First-principles data

## amorphous Ga-Zn oxide (Ga:Zn = 1:1), O atom (neighbours Ga at 1.85 Å (which has 4 O), Ga at 2.00 Å (6 O), Zn at 2.04 Å (4 O), Zn at 2.18 Å (3 O); 2.87 Å from the defect) at an O vacancy (charge 0; the missing O was bonded to 1 Ga and 2 Zn; nearest metals Zn at 1.4 Å, Ga at 1.7 Å, Zn at 1.9 Å, Ga at 3.1 Å and Ga at 3.4 Å)
r²SCAN results
remark: not checked against measurements; a learned potential made the glass; with the core hole its sign may differ
initial-state O 1s binding energy relative to the average for oxygen in the defect-free film: 0.30 eV
initial-state contribution to the O 1s binding energy shift, referenced to the same atom with no defect present: -0.58 eV

## the reaction HI* → H* + I* on Si-terminated NbSi2(10-12) precovered with 7.8 F per nm², 1.53 nm² cell
r²SCAN+rVV10//rev-vdW-DF2 results
remark: the same calculation in rev-vdW-DF2 missed its lab check on clean surfaces' barriers; the surface itself rearranges; the layer rearranges into a lower form than its reference; the layer has a lower arrangement that the search missed; the barrier may be too high, as the path starts above the reactants' lowest state; counts from the reactant's rearranged layer; the top may be too high, as its layer is in a higher form than the reactant's
energy barrier for the surface reaction from the adsorbed initial state: 0.91 eV

## pristine TiN(100), surface Ti atom (bonded to 5 N, and to Si of the adsorbate; 0.1 Å below the adsorbate-free surface's top heavy atom) beside reacted SiMeCl3 (split into CH3Cl2Si (on Ti) and Cl (on Ti)), at a coverage of 0.86/nm²
RPBE ΔSCF on r²SCAN+rVV10 geometries results
remark: its lab check passed, but had no case like this; other products may be lower
Ti 2p3/2 core-level shift with respect to the substrate line: 0.00 eV

## formation of [Fe(C7H6N2)(H2O)5]³⁺ from [Fe(H2O)6]³⁺ and C7H6N2 in water with loss of H2O, ligand, in any protonation state: benzimidazole
ωB97M-V/C-PCM//B3LYP-D4 with no outer waters results
remark: the same calculation in ωB97M-V/SMD missed its lab check
log K for binding at 25 °C: 7.2

## C-type Y2O3, Sc dopant on an Y site, on Y bonded to 6 O at 2.28 Å on average, magnetization 1 μB per cell at charge +1 and 0 μB per cell at charge 0
HISS results
mass-weighted structural difference ΔQ = (Σ mi ΔR_i²)^½ between charge states +1 and 0: 2.87 amu^½ Å
max. atomic displacement, +1/0: 0.21 Å

## W on the Ru sublattice at the Σ7 (321)[-111] symmetric tilt GB of CsCl-ordered RuAl, one segregated atom for every 1.00 nm² of boundary
r²SCAN results
remark: not checked against measurements; the host has moments that may be an artifact
ΔW_sep per solute atom (Rice-Wang), solute at the most stable site of either fracture surface, negative for embrittlement: -0.31 eV
change in the Griffith work of interfacial separation due to the solute (most stable site on either fracture surface): -0.05 J/m2
segregation energy at the free surface for the solute in its preferred site on either fracture surface, zero at a substitutional site in bulk RuAl (negative = segregates): -0.87 eV

## MoC (space group P-6m2), Fe interstitial
optB86b-vdW on r²SCAN geometries results
remark: not checked against measurements
solution energy of Fe relative to bulk Fe: 5.42 eV

## Ge(100)-(2×1), with one H on each dimer atom, reaction Ge-H* + Ti(NMe2)4 → Ge-NMe2* + TiH(NMe2)3 (ligand's swap with surface hydrogen), 1.28 nm² cell
ωB97M-V//r²SCAN+rVV10 results
remark: not checked against measurements
adsorption energy of the reactant before it reacts (negative values mean binding): -0.77 eV
overall reaction energy, from separated reactants to separated products: 0.73 eV
reaction energy to the adsorbed product state, referenced to the separated reactants, before desorption: -0.07 eV
energy required to desorb the gaseous product: 0.80 eV

## loss of one H atom from adsorbed (CH3)2NNH2 to the Mo(110) surface, leaving CH3N(CH2)NH2* and H*, at an oxygen precoverage of 10.7 atoms per nm², 1.12 nm² surface supercell
rev-vdW-DF2 results
remark: the layer has a lower arrangement that the search missed; the barrier may be too high, as the path starts above the reactants' lowest state; the layer rearranges into a higher form than its reference, and a lower one may exist
stretched C-H bond length in the TS geometry (bond breaking): 1.42 Å
absolute value of the transition-state imaginary frequency, frozen slab: 971 cm-1
net Bader charge on the adsorbate in the activated complex: -0.07 e
ZPE correction to the forward barrier: -0.16 eV

## clean mixed-dimer InP(001)-(2×4) surface, neutral O atom on P's site, surface cell area 2.77 nm²
r²SCAN+rVV10 results
remark: this method missed its lab check; includes a rearrangement of the surface
energy change on moving the atom from the seventh atomic layer to the outermost layer, negative if favourable: -0.55 eV

## V_Si plus added H close to the interface between Si3N4 and Si(001), depth in Si = 1.2 Å, relative to interface 1
HSE results
remark: one site in one model; the passivant doesn't stay bonded at the defect; its rebonding leaves an atom further out short of a bond; its depth differs with its charge; this method missed its lab check
isotropic Si-29 hyperfine coupling constant of the atom with the largest spin density, charge state 0: -201.6 MHz

## MgZnO2 (Pmc2₁) with Nb replacing 3.12% of the Zn atoms, a dopant density of 6.6×10²⁰ cm⁻³, ordered alloy supercell, periodic charge-neutral doping, pristine r2SCAN lattice constants, SOC not included
TASK on r²SCAN geometries results
remark: the same calculation in HSE06 missed its lab check
EF − E_VBM: 4.404 eV
absorption-edge blueshift: 0.630 eV
electron effective mass from the plasma frequency: 0.473 m0
unscreened plasma frequency: 1.39 eV